Calculated properties

Q: What does DFT (PBEsol) give for GaAl5N4P2 in P3m1 (remark: without LO-TO splitting)?
A: The highest zone-center phonon is 709 cm-1.